Within DFT (r2SCAN), the Al–Ti complex (Al_Hf–Ti_Hf) in ordered Hf0.5Zr0.5O2 (space group No. 7) (polar orthorhombic phase, alternating Hf/Zr (001) layers, charge state -1) (remark: such values missed their lab check) is found to have an initial-state chemical shift of the oxygen 1s binding energy, referenced to the perfect lattice, for the atom with the higher value of 2 distinct kinds lying 2.9 Å from the centre of the defect of 0.04 eV, an O 1s initial-state CLS (binding-energy scale, perfect-crystal reference) of one atom at a distance of 3.2 Å from the defect centre of -0.33 eV, an initial-state ΔEB(O 1s), defective minus perfect crystal, for a single atom 3.5 Å from the defect centre (lower signed value of 2 site types there) of -0.61 eV, an initial-state chemical shift of the oxygen 1s binding energy, referenced to the perfect lattice, for the atom with the higher value of 2 distinct kinds lying 3.5 Å from the centre of the defect of -0.12 eV, an initial-state ΔEB(O 1s), defective minus perfect crystal, for a single atom 3.7 Å from the defect centre (lower signed value of 2 site types there) of -0.34 eV and an initial-state chemical shift of the oxygen 1s binding energy, referenced to the perfect lattice, for the atom with the higher value of 2 distinct kinds lying 3.7 Å from the centre of the defect of 0.19 eV.
diffusion of the N vacancy along the Σ5 (310)[001] symmetric tilt grain boundary in rock-salt ZrN was studied in DFT (r2SCAN) (remark: not checked against measurements; the host has moments that may be an artifact), where its barrier height for diffusive migration along [001] equals 2.11 eV, its barrier height for diffusive migration along [1-30] equals 2.42 eV, its minimum migration barrier over directions, relative to the bulk value equals -1.39 eV and its migration barrier in the easiest direction minus the bulk's, plus the segregation energy equals -1.70 eV.
The band of the symmetric Si-O stretch of O bonded to C and Si (the higher in wavenumber of 2 such; one mode per cell) at the reacting site after the step Si-H* + SiPh(OMe)3 → Si-SiPh(OMe)2* + MeOH on Si(100)-(2×1), with one H on each dimer atom (1.2 nm² cell) was studied in DFT (PBEsol) (remark: the product may have lower forms), where its ω_harm equals 730 cm-1.
An ordered monolayer of the thiol C12H26S (R-SH → RS* + H*, R = dodecyl, H* on a surface anion) on bare β-Ga2O3(010) was studied in BEEF-vdW on rev-vdW-DF2 geometries (remark: not checked against measurements; the uncoated surface has a lower, rebuilt form; a small difference, which magnifies errors; at one density or more, includes a rearrangement of the surface), where its differential reaction energy per molecule from 2.91 to 4.37 molecules/nm² (negative = favorable) equals -1.7 eV.
Within DFT (r2SCAN), a freestanding 1.14 nm thick membrane with (110) surface orientation, made of cubic Cu (copper) (space group No. 225) (9 layers of atoms, upper face decorated with ordered nitrogen adatoms (5.5 nm⁻²), J ∥ [001], T = 300 K) (remark: not checked against measurements; the adsorbed layer is unstable against desorbing as molecules) is found to have a ballistic Landauer conductance per width of 8.66 G₀/nm, a G_ballistic/A of 0.590 ×10¹⁵ S/m², a Sharvin conductance per unit area relative to the bulk value of 0.533, a σ/σ_bulk (same constant τ) of 0.313 and a ballistic conductance normalized to the clean-film value in the same crystallographic direction of 0.612.
Within r²SCAN+rVV10, one adsorbed Mg atom on an Rh(111) substrate (adsorption only, no surface reaction) (remark: this method missed its lab check; the slab's magnetism may be an artefact) is found to have an adsorption energy relative to the isolated gas-phase atom (positive = exothermic) of 2.83 eV.
diffusion of the pair of substitutional Al and a vacancy on Ni sites along the (011) twin boundary in MnP-type NiSi was studied in DFT (r2SCAN) (remark: not checked against measurements; a path might leave an antisite behind), where its barrier height for diffusive migration along [100] equals 2.16 eV, its barrier height for diffusive migration along [01-1] equals 2.17 eV, its minimum migration barrier over directions, relative to the bulk value equals -0.07 eV and its migration barrier in the easiest direction minus the bulk's, plus the segregation energy equals -0.82 eV.
An In atom (neighbours O at 2.10, 2.10, 2.15, 2.17 and 2.43 Å; H at 1.87 Å; nearest metal In at 3.12 Å; 1.87 Å from the defect) at an O vacancy holding one H (charge -1; as H on metal; the missing O was bonded to 3 In; nearest metals In at 1.9 Å, In at 2.0 Å, In at 2.4 Å, In at 3.0 Å and Ga at 3.5 Å) in amorphous In-Ga-Zn oxide (In:Ga:Zn = 3:2:1) was studied in LAK ΔSCF on r²SCAN geometries (remark: not checked against measurements; a learned potential made the glass; metals trap two of the electrons, and in HSE06 such forms are almost never as stable as charge +1; without the cell's charged background, about 0.2 eV higher per unit of positive charge), where its In 3d chemical shift in binding energy, referenced to the average of all In sites in the defect-free film equals -0.41 eV.
An H atom (neighbours Ga at 1.54 Å (which has 3 O); nearest O at 2.39 and 2.78 Å) at an O vacancy with one H 2.3 Å away (charge -1; as H on metal; the missing O was bonded to 1 In and 2 Ga; the metals nearest to the vacant site are Ga at 1.5 Å, Zn at 1.6 Å, Zn at 2.3 Å, Ga at 2.5 Å and Ga at 3.0 Å) in amorphous InGaZnO4 was studied in DFT (r2SCAN) (remark: such values missed their lab check, which had only other elements; a learned potential made the glass; metals trap two of the electrons, and in HSE06 such forms are almost never as stable as charge +1), where its C_Q(²H) equals 0.077 MHz and its η (EFG) equals 0.08.
Within HSE06-D3(BJ)//r²SCAN+rVV10, the etch step (*N)2(*NH)SiF + CH3F(g) → (*N)2SiF2 + *NH(CH3) (CH3F breaking the Si-N back bond (to *NH)) on β-Si3N4(0001) with F and NH coverages of 6.0 and 6.0 nm⁻² (simulation box with 1.50 nm² in-plane area) (remark: not checked against measurements; the path runs on past a lower adduct) is found to have an energy of the product state with respect to the non-interacting reactants of 2.12 eV.
Within r²SCAN ΔSCF on HSE06 geometries, an O atom (bonded to 2 Hf at 2.12 to 2.20 Å and 2 Zr at 2.15 to 2.21 Å; 2.4 Å from the defect's centre; 5.2 Å into the orthorhombic Hf0.5Zr0.5O2 from the interface) at an O vacancy (charge -2; 5.9 Å into the orthorhombic Hf0.5Zr0.5O2 from the interface) in a stack of orthorhombic Hf0.5Zr0.5O2(100) on amorphous SiO2 (remark: atoms' shifts narrowly missed their lab check; one small model of the interface; the alloy is an ordered stand-in) is found to have a chemical shift of the O 1s line relative to its mean in defect-free orthorhombic Hf0.5Zr0.5O2 of -0.03 eV.
An F atom (bonded to Ta) of intact adsorbed TaF5 on bare TiN(100) (coverage 0.86 per nm²) was studied in PBEsol ΔSCF on r²SCAN+rVV10 geometries (remark: not checked against measurements), where its ΔEB(F 1s) + Φ(adsorbate-free surface), relative to the average over 5 F bonded to Ta in gaseous TaF5 equals -5.29 eV.